DFT results

With r²SCAN, we obtain for AgFe$_{3}$Se$_{5}$ [Cm] a net magnetization of 0.0 μB/atom.